Simulation summary

When X2-lutetium oxyorthosilicate (C2/c) is calculated with G₀W₀@r2SCAN, the excess of the least direct gap over the band gap by G0W0 from r2SCAN is 0.00 eV.